Computed values

Be(OH)₂ [P2₁2₁2₁, #19]; r2SCAN+rVV10; theoretical density: 1.97 g/cm3; decomposition energy ΔEd (compound minus competing phases): -3 meV atom⁻¹; E_coh: 4.70 eV per atom; vs experimental value: density 1.92 g/cm³ (behoite (β), natural mineral), cohesive energy 517.98 kcal/mol (single crystal, atomization enthalpy at 298.15 K)